First-principles data

Ge in Fd-3m, coherent twin boundary on (111), with 10×10²⁰ free electrons per cm³ by PBEsol on r²SCAN geometries (remark: not checked against measurements) → planar fault energy 18.9 mJ/m²
wurtzite GaN with Sc on 16.7% of the cation sites, with the dopants filling whole columns along c, stress-free, Ga40Sc8N48 cell, single domain by r²SCAN+rVV10 (remark: not checked against measurements) → C11 319 GPa, C12 143 GPa, C13 113 GPa, C33 321 GPa, C44 86 GPa
vacant O site in amorphous In–Ga–Zn oxide (In:Ga:Zn = 1:1:4), independent structural model 1 with 156 atoms by HISS + transition-state theory with r²SCAN prefactors (remark: a learned potential made the glass; not checked against measurements) → activation energy for defect diffusion (charge +2, 100–400 °C) 1.87 eV, lg(D0 / cm² s⁻¹), charge state +2, Arrhenius fit over 100–400 °C -1.6
neodymium-doped HfO₂ in the polar Pca2_1 phase, Nd on 6.25% of cation sites with compensating V_O on 1.56% of O sites, (111) film, -2% epitaxial strain, one Hf₃₀Nd₂O₆₃ SQS supercell by HSE06 on r²SCAN+rVV10 geometries (remark: not checked against measurements; 4f levels left out) → calculated E_gap (counting any defect levels) 5.3 eV
HfZrO4 in Pc, Al on Zr's site next to a vacancy of O, an ordered alloy, in its lowest form at each charge by DD-r²SCAN (remark: not checked against measurements) → defect relaxation volume for q = 0 -7.5 Å³
scandium-doped Hf₀.₅Zr₀.₅O₂ in the polar Pca2_1 phase, Sc on 6.25% of cation sites with compensating V_O on 1.56% of O sites, cell and ions relaxed to zero stress, single Hf₁₅Zr₁₅Sc₂O₆₃ SQS cell by r²SCAN+rVV10 → mean static dielectric constant at fixed strain 22.7, static dielectric constant along the long a axis at fixed strain 19.8, constant-strain static dielectric constant, b-axis component 23.9, κ along the polar axis c (static, fixed strain) 24.3
interstitial O near the interface of amorphous HfO2 on amorphous In3GaZn2O8, 2.8 Å into the amorphous HfO2 from interface 1, bonded to 3 Hf + 1 O at charge +2, bonded to 3 Hf at charge -2, Fermi level at the VBM of amorphous In3GaZn2O8, against O2 molecules by HSE06 (remark: one site in one model; the defect moves or rebonds away from this site; not checked against measurements) → E_form(q = +2) 1.31 eV, E_form(q = 0) 0.75 eV, E_form(q = -1) 2.11 eV
bixbyite In₂O₃, (v_In + F_O) complex, charge-state-specific ground-state geometry by r2SCAN (remark: not checked against measurements) → minimum eigenvalue of the elastic dipole tensor P(q = -2), electron chemical potential at the VBM (positive for a defect that expands the host) 3.3 eV, intermediate principal value of the elastic dipole tensor (positive = expansive) for charge state -2, Fermi level at the VBM 5.1 eV, largest principal value of the elastic dipole tensor in charge state -2 with the Fermi level at the VBM (positive for lattice expansion) 10.1 eV